[HSE06+D3(BJ)] USeO5 (No. 11), 2D slab, 1 monolayer: VBM depth below vacuum = 8.35 eV
[r2SCAN] BaPtP2 (No. 10): lattice parameter a = 4.581 Å, unit-cell edge length b = 3.920 Å, lattice constant c = 5.283 Å
[PBEsol] Cs2NiP2S6 (P21/c), neutral P vacancy, 44-atom cell: maximum local spin moment = 1.156 μ_B
[PBEsol+DMFT] MgRu4FeGa2 (No. 123), Al replacing Ga (14-fold site), site fraction 1/8 (remark: not the ground state): largest paramagnetic-state d-shell local moment at long times = 2.342 μ_B, instantaneous d-shell moment (maximum over sites) = 2.646 μ_B